First-principles data

W substituting for Rh at the Σ3 (111)[1-10] symmetric tilt grain boundary in RhAl with the CsCl structure, one impurity atom per 0.61 nm² by RPBE (remark: not checked against measurements) -> min E_seg vs. substitutional solute in bulk RhAl (E_seg < 0: segregation favored) -0.73 eV
substitutional Rh on Al sites at the RhAl(110)/O-terminated α-quartz SiO2(0001) coincidence interface, substituting on the most open Al site, one antisite atom per 1.25 nm², matched at 10:6 surface cells, rotated by 0°, SiO2 strained by 0.9% and -1.1% by DFT (r2SCAN) (remark: not checked against measurements; an idealized interface, with no sites tried inside the SiO2; the partner has distorted) -> segregation energy E_seg (zero: solute substituting in bulk RhAl, negative: bound) 0.67 eV